{"compound": "amorphous InGaZnO4", "system": "Ga atom (bonded to 4 O; 3.75 Å from the defect) at an O vacancy (charge +2; the missing O was bonded to 2 In, 1 Ga and 1 Zn; nearest metals Zn at 2.5 Å, In at 2.5 Å, Ga at 2.7 Å, In at 2.8 Å and Zn at 3.1 Å)", "method": "LAK on r2SCAN geometries", "remark": "such values missed their lab check; a learned potential made the glass", "⁷¹Ga NMR quadrupolar coupling parameter C_Q [MHz]": -19.3}